First-principles data

According to LAK on r²SCAN geometries, an O atom (bonded to 2 In, 1 Ga and 1 Zn; 3.20 Å from the defect) at an O vacancy (charge +2; the missing O was bonded to 1 Ga and 3 Zn; nearest metals Zn at 2.1 Å, Zn at 2.6 Å, Zn at 2.7 Å, Ga at 2.9 Å and In at 3.5 Å) in a-InGaZnO4 (remark: such values missed their lab check; a learned potential made the glass) has a ¹⁷O quadrupole coupling C_Q (eQV_zz/h) of 2.42 MHz.